the reaction ZrCl4* + Al* → ZrCl3* + AlCl* on Al-terminated D023-ZrAl3(110) was studied in r²SCAN+rVV10//rev-vdW-DF2 (remark: this method puts whole depositions too far uphill), where its reaction energy with each species adsorbed separately equals 0.84 eV. Within rev-vdW-DF2, SiH(CH3)2* → Si(CH3)2* + H* on Pt(111) (remark: not checked against measurements) is found to have a reaction energy with each species adsorbed separately of -1.12 eV. Within rev-vdW-DF2, the reaction SiH3Cl* → SiH2Cl* + H* on Si-terminated Mo3Si(110) precovered with 8.9 Cl per nm² (1.35 nm² cell) (remark: not checked against measurements) is found to have a reaction energy with each species adsorbed separately of 0.68 eV. Within r²SCAN+rVV10//rev-vdW-DF2, the reaction H2O2* → 2 OH* on Ir(111) precovered with 2.5 Me-amd per nm² (1.61 nm² cell, Me-amd: N,N'-dimethylacetamidinate) (remark: not checked against measurements) is found to have a reaction energy with each species adsorbed separately of -2.46 eV. Within HSE06-D3(BJ)//r²SCAN+rVV10, the reaction O-InMe2* + glycol → O-InMe(OCH2CH2OH)* + CH4 (co-reactant's ligand exchange; following O-H* + InMe3 → O-InMe2* + CH4; the grafted In is bonded to one O and one OH of the surface) on SiO2(101) (α-cristobalite, 4.9 single silanols/nm²) (1.63 nm² supercell) (remark: not checked against measurements) is found to have an E_rxn (non-interacting reactants to non-interacting products) of -0.90 eV, a final-state energy with the by-product desorbed, referenced to the isolated reactants (best site found) of -1.33 eV, a reaction energy ΔE from non-interacting reactants to adsorbed products, desorption not included of -1.11 eV and a desorption energy of the gas-phase product of 0.20 eV. Within rev-vdW-DF2, MoF6* + SiCl3* → MoF5* + SiCl3F* over the Mo/Si-terminated (110) surface of the tetragonal polymorph of MoSi2 (remark: this method puts whole depositions too far uphill) is found to have a reaction energy with each species adsorbed separately of -2.19 eV. Within r²SCAN on r²SCAN+rVV10 geometries, the reaction Ge-Se + HBr → Ge-Br + H-Se of one molecule with one Ge-Se bond in amorphous GeSe2 (at one 2.36 Å bond picked as typical, with the attacked Ge bonded to 4 Se, and the leaving Se to 2 Ge at an angle of 102° to the bond) (remark: the same calculation in r2SCAN+rVV10 missed its lab check on reaction energies; a learned potential made the glass) is found to have an E(product) − E(empty glass) − E(free molecule) of 0.66 eV. The etch step *GaF2 + HCl(g) → *GaF2-Cl + H (on 1 N), where Cl is shared with Ga and Ga (HCl splitting its H-Cl bond) on GaN (0001) slab carrying 0.75 F per top Ga (1.05 nm² surface cell) was studied in ωB97M-V//r²SCAN+rVV10 (remark: not checked against measurements; other bonds change too; the polar slab has an unscreened field), where its energy of reaction, separated reactants to product equals -0.90 eV. The etch step *OH + *OH → *O + H2O(g) (H2O forming from OH and a neighbouring OH; once the site has reacted with 2 HF) on clean (111) face of In2O3 in the bixbyite structure (1.78 nm² surface cell) was studied in HSE06-D3(BJ)//r²SCAN+rVV10 (remark: not checked against measurements; the initial surface may have a lower form; the product is barely a minimum), where its reaction energy with the products still on the surface, before desorption equals 1.48 eV. Within RPBE//rev-vdW-DF2, the COOH* fragmentation step giving CO* + OH* on a Ti5Si3(0001) slab with an Si/Ti mixed termination (remark: not checked against measurements; the program warned about an electronic state) is found to have a reaction energy with each species adsorbed separately of -2.03 eV. Within rev-vdW-DF2, H2O2* dissociation to 2 OH* on Rh(111) pre-covered with 11.9 O atoms/nm² (surface cell area 1.01 nm²) (remark: not checked against measurements) is found to have a reaction energy with each species adsorbed separately of -1.18 eV. Within r²SCAN+rVV10//rev-vdW-DF2, the elementary step CH3CH2I* ⟶ CH3CHI* + H* on a Ru(0001) surface precovered with hexafluoroacetylacetonate at 1.3 nm⁻² (1.59 nm² cell, hfac: hexafluoroacetylacetonate) (remark: not checked against measurements) is found to have a reaction energy with each species adsorbed separately of -0.33 eV.